| Formula | Space group | System | Method | Remark | Result |
|---|---|---|---|---|---|
| manganese gallium germanide MnGaGe | P4/nmm | Ag substituting for Mn (Ag_Mn), on 1 of 8 sublattice sites | LDA | doubtful | total magnetic moment per cell 6.96 Bohr magnetons |
| Cs3Au2Br | P4/mmm | (101) surface, 8.0 Å film | PBEsol | - | ionization potential 3.0 eV |
| lanthanum nickel copper oxide La2NiCuO6 | R-3 | (11-20) face, 10.9 Å slab | r²SCAN | - | average DOS within approximately ±0.2 eV of the Fermi level 0.242 states/eV per atom |
| Ni-Ag-Al compound NiAgAl3 | P3m1 | neutral Ag-on-Ni antisite (Ag_Ni), calculated in a cell of 45 atoms | r²SCAN+rVV10 | - | average DOS within approximately ±0.4 eV of the Fermi level 0.212 states/eV per atom |
| Ag-Ga compound Ag8Ga | I4/mmm | (100) face, 8.5 Å slab | rev-vdW-DF2 | doubtful: it includes the strain energy of another functional's geometry | surface energy 1.2 J/m² |
| (101)-oriented Au2SiTe4 surface | I-42m | 10.4 Å slab | PBEsol | - | average DOS within approximately ±0.2 eV of the Fermi level 0.628 states/eV per atom |
| Ta-Mo compound Ta5Mo2 | C2/m | - | EAM (force field) | - | lowest Γ-point phonon frequency excluding acoustic modes (imaginary reported as negative) 82.65 1/cm |
| ordered Sc0.5In0.5N | Pmc2_1 | Zr substituting for Sc (Zr_Sc), on 1 of 8 sublattice sites | r²SCAN | - | cell length a 3.566 Å; unit-cell edge length b 6.125 Å; c-axis length 5.536 Å; mean dopant–neighbour distance over the 4 closest atoms 2.085 Å; ΔV/V (per-atom volumes) 1.224 % |
| Ta3W2Mo | Cmmm | (010) surface, 20.3 Å film | HSE06 | - | average DOS within approximately ±0.2 eV of the Fermi level 0.656 states/eV per atom |
| Ra-Sn compound Ra2Sn | Fm-3m | (110) face, 9.0 Å slab | r²SCAN+SOC | doubtful | average DOS within approximately ±0.2 eV of the Fermi level 0.535 states/eV per atom |
| V2SiO5 | I4_1/amd | Zr substituting for vanadium (Zr_V), on 1 of 8 sublattice sites | HSE06 | doubtful: it includes the strain energy of another functional's geometry | substitution energy E_sub -1.1 eV |
| barium bismuth sulfide Ba2Bi2S5 | C2/m | - | PBEsol | doubtful | harmonic mean of the directional hole effective masses 0.378 mₑ |
| Ta-Fe-Ni compound TaFe2Ni9 | P4/mmm | neutral Ni monovacancy (V_Ni) (site 2 of 4), calculated in a cell of 48 atoms | r²SCAN | - | average outward breathing displacement of the defect's nearest neighbours -0.032 Å; maximum atomic displacement in the host lattice 0.106 Å |
| layered LiRhO2 | R-3m | neutral Rh-on-Li antisite (Rh_Li), calculated in a cell of 28 atoms | r²SCAN | - | total magnetic moment per cell 2 Bohr magnetons; largest on-site spin moment 1.276 Bohr magnetons |
| hafnium manganese oxide HfMnO4 | P2/c | (010) face, 15.4 Å slab | r²SCAN | not the ground state | largest on-site spin moment 2.571 Bohr magnetons |
| scandium indium selenide Sc2InSe | P6_3/mmc | (11-20) face, 3.6 Å slab | HSE06 | doubtful: it includes the strain energy of another functional's geometry | surface energy 1.0 J/m² |
| Sc3ZnO | Pm-3m | - | HSE06 | - | average DOS within approximately ±0.4 eV of the Fermi level 0.357 states/eV per atom; VRH shear modulus G 84.67 GPa; polycrystalline Young's modulus (Hill) 201.0 GPa; C11 217.0 GPa; C12 51.97 GPa; C44 86.14 GPa |
| Ti-Rh-Ag compound Ti4RhAg | P4/mmm | (110) face, 4.2 Å slab | HISS | doubtful: it includes the strain energy of another functional's geometry | surface energy 2.2 J/m² |
| Mg-Zn-Ga compound MgZnGa | P-6m2 | Ag substituting for Zn (Ag_Zn), on 1 of 12 sublattice sites | PBEsol | doubtful: the cell's symmetry or starting geometry may have kept it from a lower structure | substitution energy E_sub -0.2 eV |
| ordered Hf0.8Zr0.2S2 | P-3m1 | vanadium substituting for Hf (site 1 of 2), on 1 of 12 sublattice sites | BEEF-vdW | - | total magnetic moment per cell 1 Bohr magnetons; largest on-site spin moment 1.122 Bohr magnetons |
| Co-Pd compound Co5Pd | P-3m1 | (10-10) face, 13.1 Å slab | r²SCAN | - | surface energy 2.1 J/m² |
| (001)-oriented Ba3Si2As4 surface | C2/c | 12.9 Å slab | HISS+SOC | - | theoretical energy gap 1.6 eV |
| calcium platinum germanide CaPt4Ge2 | P4_2/mnm | neutral Pt-on-Ge antisite (Pt_Ge), 28-site supercell, all Δμ = 0 relative to the elemental phases | MACE-MPA-0 (machine-learned potential) | - | formation energy 1.3 eV |
| Zr2TaSe6 | C2/m | sheet, 2 layers | rVV10 | - | WF 5.1 eV |
| (110)-oriented AgP3O8 surface | C2/m | 12.3 Å slab | PBEsol | - | ionization potential 6.3 eV |
| La-Co-Ag compound La2CoAg | P2_1/m | (010) face, 4.5 Å slab | r²SCAN | - | surface energy 0.8 J/m² |
| V-Ru-Ir compound V2Ru3Ir3 | P-6m2 | Au substituting for Ir (Au_Ir), on 1 of 9 sublattice sites | r²SCAN | - | substitution energy E_sub 1.3 eV |
| Zr3VS8 | R-3m | sheet, 1 layer | PBEsol | doubtful: it includes the strain energy of another functional's geometry | formation enthalpy -1.3 eV/atom |
| titanium cobalt nickel silicide Ti2CoNi2Si4 | P3m1 | - | LDA | - | average DOS within approximately ±0.4 eV of the Fermi level 0.368 states/eV per atom |
| Pt-Ag-Bi compound PtAgBi2 | P-3m1 | (10-10) face, 7.7 Å slab | r²SCAN+SOC | - | surface energy 0.5 J/m² |
| LaCrCl5F | I4mm | - | PBEsol+U | - | volume 29 Å³ per atom |
| Hf3RhCoCuAl3 | P-6 | neutral Rh-on-Al antisite, 27-atom cell, from the pure elements | HSE06 | doubtful: it includes the strain energy of another functional's geometry | formation energy 0.0 eV |